Computed values

ClLi3S [P63mc]
functional: DFT-HSE06
calculated direct band gap: 5.06 eV

PbBiCuFe2S6 [Cm]
functional: DFT-r2SCAN
largest atomic magnetic moment: 3.44 μ_B
spontaneous magnetization: 0.00 T
energy by which FM order is favored over the best competing order: -389 meV per magnetic atom

Ce3Sn [Pm-3m]
functional: DFT-PBE
ΔEf: -0.41 eV/atom

CHf5Pt3 [P63/mcm]
functional: DFT-r2SCAN
net spin moment: 0.00 μB/atom

ReZr [R-3m], NM calculation
functional: DFT-r2SCAN
crystal density: 12.38 g/cm3
cohesive energy Ec: 6.95 eV/atom
N(EF): 0.482 per eV per atom

NiO6SrTe [P312]
functional: r2SCAN+U
net spin moment: 0.00 μB/atom

As2Mn2Sr [I4/mmm]
functional: r2SCAN+rVV10
volume: 21.4 Å^3/atom

Pd2V [Immm]
functional: DFT-r2SCAN
ΔEf: -0.31 eV/atom

F6In2Zr [P-3m1]
functional: DFT-r2SCAN
crystal density: 3.78 g/cm3
decomposition energy ΔEd (compound minus competing phases): 31 meV per atom
cohesive energy Ec: 4.80 eV/atom

ClFO2 [Cm]
functional: HSE06+D3
ΔEf: -0.20 eV/atom

Rb2CuO2 [Immm]
functional: DFT-r2SCAN
ΔEf: -1.12 eV/atom

C2H6O4N2S [C2], NM calculation
functional: r2SCAN+D4
crystal density: 1.71 g/cm3